1. a-SiO2 with an OH site density of 4.1 sites/nm², H2 adsorbed on a full inhibitor layer of bis(dimethylamino)dimethylsilane (bound by SiMe2(NMe2)2 + H* → SiC4H12N* + C2H7N; 2.1 per nm²), lateral cell area: 1.45 nm²: HSE06-D3(BJ)//r2SCAN+rVV10 (remark: r2SCAN+rVV10 missed its lab check on layers' densities and losses; one patch of a glass that a learned potential made; the slab has a lower form) E_ads of the molecule (negative = bound) -0.09 eV
2. NH2/NH-terminated amorphous Si3N4 (4.3 NH2/nm², 4.3 NH/nm²), tetraisopropoxohafnium adsorbed, lateral cell area: 2.33 nm²: rev-vdW-DF2//r2SCAN+rVV10 (remark: not checked against measurements; one patch of a glass that a learned potential made; the slab has a lower form) E_ads of the molecule (negative = bound) -1.73 eV
3. bare W(110), SiH3(NSi2H6) adsorbed on a full inhibitor layer of aniline (bound by aniline → C6H6N* + ½ H2; 2.0 per nm²), less one molecule per cell,, 1.48 nm² cell: optB88-vdW//r2SCAN+rVV10 (remark: not checked against measurements) E_ads of the molecule (negative = bound) -4.93 eV
4. clean Ru(0001), bis(ethylcyclopentadienyl)ruthenium adsorbed on a full inhibitor layer of benzaldehyde (bound by benzaldehyde → C7H5O* + ½ H2; 2.5 per nm²), lateral cell area: 1.57 nm²: optB88-vdW//r2SCAN+rVV10 (remark: not checked against measurements) E_ads of the molecule (negative = bound) -1.20 eV
5. pristine (100) surface of TiN, MoCl5 adsorbed on a full inhibitor layer of HCOOH (bound by HCOOH → CHO2* + ½ H2; 5.6 per nm²), lateral cell area: 1.78 nm²: optB88-vdW//r2SCAN+rVV10 (remark: not checked against measurements; the adsorbed precursor is ionized, so this holds only at about one per cell) E_ads of the molecule (negative = bound) -1.35 eV
6. clean Mo(110), MoCl5 adsorbed on a full inhibitor layer of 1,3-dimethylimidazol-2-ylidene (bound by IMe → C5H7N2* + ½ H2; 2.6 per nm²), lateral cell area: 1.54 nm²: rev-vdW-DF2//r2SCAN+rVV10 (remark: not checked against measurements) E_ads of the molecule (negative = bound) -2.76 eV